Computed values

Q: What does r2SCAN give for H_i defect in amorphous In-Ga-Zn oxide, cation ratio In:Ga:Zn = 3:1:2 (q = -1, hydroxyl, d(O–Ga) = 1.92 Å, d(O–Zn) = 2.21 Å, d(O–In) = 2.23 Å, d(H···O) = 1.66 Å to the next O) (remark: a learned potential made the glass; this method's wavenumbers just missed their lab check)?
A: The harmonic ν(O-H) is 2923 cm^-1, the r(O–H) is 1.007 Å and the q_Bader(H) is 0.62 e.

Q: What does r2SCAN give for a Zn atom (bonded to 3 O; 2.97 Å from the defect) at interstitial H (charge +1; as a hydroxyl; nearest metals Ga at 2.5 Å, In at 2.7 Å, Zn at 3.0 Å, In at 3.2 Å and Ga at 3.6 Å) in amorphous InGaZnO4 quenched at 270 K/ps (remark: such values missed their lab check; a learned potential made the glass)?
A: The electric quadrupole interaction constant C_Q(⁶⁷Zn) is 47.6 MHz and the quadrupolar asymmetry parameter ηQ is 0.30.

Task: estimate the r²SCAN+rVV10 result for the removal of one surface atom as SiH2(g) on initially unpassivated, dimerized silicon (100) in the buckled p(2×2) structure, after adsorbing 5.1 hydrogen atoms per nm² (A = 1.18 nm² per surface cell) (remark: not checked against measurements; an upper bound).
Answer: E_removal (easiest site found, any ligands from the surface) 6.60 eV

Q: What does harmonic transition-state theory on rev-vdW-DF2 give for the decomposition of surface-bound RuH(PF2)2(PF3)2 to surface-bound Ru(PF2)2(PF3)2 and hydrogen adatom on Ru(0001) (remark: this method missed its lab check on barriers; a bond is so stretched that an adsorbate may be little more than its pieces)?
A: The log10 of the rate constant of the forward reaction in s⁻¹ at 200 °C is 13.0, the log10 of the rate constant of the forward reaction in s⁻¹ at 300 °C is 13.1 and the log10 of the rate constant of the forward reaction in s⁻¹ at 400 °C is 13.1.